Calculated properties

Crystal & Space group & System & Theory & Remark & Result \\
\hline
amorphous InGaZnO4 (cooled at 3 K/ps) & - & O atom (bonded to 2 In, 1 Ga and 1 Zn at 1.85 to 2.19 Å), defect-free, quenched sample 8 & r2SCAN & such values missed their lab check; a learned potential made the glass & ¹⁷O quadrupolar coupling constant C_Q 2.23 MHz; quadrupole asymmetry parameter η 0.24 \\
quartz (SiO$_{2}$) & P3$_{2}$21 & complex of aluminum on the silicon site and arsenic on the silicon site (AlSi–AsSi), charge -1, spin 1/2, about C1 symmetry, nucleus: O with 2 Si at 1.62 Å, 4.19 Å from the atom with the most spin & HSE06 & this charge is never the stable one & ¹⁷O isotropic hyperfine coupling constant -3.85 MHz; anisotropic ¹⁷O hyperfine coupling constant b (A∥ = a + 2b) -2.45 MHz; ¹⁷O nuclear quadrupole coupling e²Qq/h -4.94 MHz; η 0.32; net unpaired spin inside the atomic Voronoi polyhedron 0.013 electrons; net s-electron spin within the atom's projector augmented-wave sphere 0.001 electrons \\